DFT results

Compound & Symmetry & System & Theory & Remark & Electron band mass [m_e] & expt. \\
\hline
Sr3CaO12 & C2 & +5.4% shear strain between [010] and [001] & r2SCAN & - & 1.39 & - \\
BaSrTl4O4 & P2/m & - & rVV10 & - & 0.27 & - \\
rhombohedral diindium trioxide & - & [0001], [1$\bar{1}$00] shear strain component = +0.75% & HSE06 & doubtful: the differences between the cells may be largely numerical noise or rounding & 0.21 & unstrained In2O3 (Ia-3): electron mass = 0.3 m_e (crystalline) \\
hexagonal diamond Si & P63/mmc & +2.25% shear strain between [0001] and [1-100] & mBJ & doubtful & 0.30 & unstrained Si (phase not stated): electron mass = 0.19 m_e (light electrons (smaller of two masses)) \\
Sr3Mg2Cu2As4 & P-3m1 & - & WC & - & 0.58 & - \\
Y$_{2}$SeO$_{6}$ & I$\bar{4}$2m & -3% biaxial (110) strain at constant perpendicular cell length & LDA & - & 0.70 & - \\
C$_{3}$H$_{6}$O & P2$_{1}$/c & at p = 1.5 GPa & LDA & - & 2.76 & - \\
Tl$_{2}$PbBr$_{4}$ & C2/m & -3.6% axial strain along [100] at fixed cross-section & PBEsol & - & 0.24 & - \\
MgZnO$_{2}$ & Cm & (001)-plane biaxial strain: -0.8% & PBEsol & - & 0.26 & - \\
Zn4S2SeTe & I-42m & - & r2SCAN & - & 0.17 & - \\
C$_{18}$H$_{14}$O$_{2}$S$_{2}$ & P$\bar{1}$ & at p = 4 GPa & HSEsol & - & 0.87 & - \\
cuprite red copper oxide & - & [110], [001] shear strain component = +4.5% & PBEsol & - & 1.02 & unstrained Cu2O (cuprite, Pn-3m): electron mass = 0.99 m_e (polaron mass, uncorrected) \\
Ca$_{4}$ZnS$_{5}$ & R$\bar{3}$m & - & r2SCAN & - & 0.49 & - \\
CsTlLi$_{2}$Br$_{4}$ & I$\bar{4}$2m & - & r2SCAN & doubtful & 0.78 & - \\
Ba2ZnS3 & Pnma & +1.6% biaxial strain in the (001) plane & optB88-vdW & - & 0.59 & - \\
monoclinic Ba$_{2}$BiTaO$_{6}$ & - & [010] axis strained uniaxially by -1.5% & HSE06 & - & 0.48 & - \\
PbCdF$_{4}$ & C2/m & lattice parameters set to PbCuF$_{4}$ values & optPBE-vdW & - & 0.57 & - \\
C38H22 & P21/c & - & r2SCAN+D3(BJ) & doubtful: the result may have an error that comes from the set-up or the analysis & 3.25 & - \\
B$_{8}$P$_{6}$SbAs & Amm2 & [001] axis strained uniaxially by -1.2% & TM & - & 0.30 & - \\
SbAs3Se6 & P21/m & +1.6% uniaxial strain along [100] & r2SCAN+D3(BJ) & - & 0.23 & - \\
Cs$_{2}$H$_{2}$Te & C2/c & (010)-plane biaxial strain: +2% & r2SCAN & - & 0.60 & - \\
Lu2AlNbO7 & Cm & +1.6% biaxial strain in the (001) plane & LAK & doubtful & 2.79 & - \\
HgGe2O5 & P-1 & - & r2SCAN & - & 0.25 & - \\
BaCu$_{2}$O$_{2}$ & I4$_{1}$/amd & - & r2SCAN & doubtful & 0.37 & - \\